At the hybrid DFT (HSE06) level, interstitial Ga in zinc-blende GaP (F-43m) (charge +2, spin 1/2, about Td symmetry, nucleus: P with 5 Ga at 2.41 to 2.46 Å, 2.41 Å from the atom with the most spin, mean of 4 alike) (remark: the isotropic part lacks core polarization) shows an isotropic component of the phosphorus-31 hyperfine tensor of 80.7 MHz and an anisotropic part of the ³¹P hyperfine tensor, (A∥ − a_iso)/2 of 6.56 MHz. At the DD-PBE0 on HSE06 geometries level, an O substitutional on P (O_P) in indium(III) phosphide (charge 0, spin 1/2, about Td symmetry, nucleus: P with 4 In at 2.56 Å, 10.22 Å from the atom with the most spin, mean of 4 alike) (remark: the isotropic part lacks core polarization) shows an isotropic component of the phosphorus-31 hyperfine tensor of 4.36 MHz and an anisotropic part of the ³¹P hyperfine tensor, (A∥ − a_iso)/2 of 0.08 MHz.